Calculated properties

When Au$_4$Pd$_3$Ti$_2$ in C2/m, no. 12 is calculated with hybrid DFT (HSE06), the volume is 15.9 Å3/atom.
When a neutral vacant germanium site (VGe) (site 1 of 14) in Ge$_7$Si in Pm, no. 6 (32-atom simulation cell) is calculated with DFT (PBEsol) (remark: doubtful), the total spin magnetic moment of the cell is 0.182 μB and the maximum local spin moment is 0.024 μB.
When Y3LuN2Bi2 in Imma is calculated with DFT (PBEsol), the volume is 22.4 Å3/atom.
We ran HLE17 on a Ni$_6$Fe(10-11) slab in R-3, no. 148 (12.3 Å thick film) and found that its work function Φ is 4.78 eV.